Calculated properties

At the r2SCAN level, Ca$_{2}$LiCdGa$_{6}$ in P-4m2 (2 + 2 superlattice) shows a density of 5.098 g/cm3, a nearest-neighbor distance averaged over all atoms of 2.682 Å, a lattice constant a of 4.248 Å, a c of 22.30 Å, an average bond length from Li to its 4 closest atoms of 2.594 Å and an average bond length from Cd to its 4 closest atoms of 2.679 Å.

According to PBEsol, PtRhCo$_{8}$ in P2$_{1}$/m (2 + 2 superlattice) has a ΔE$_{f}$ of 0.02 eV atom⁻¹.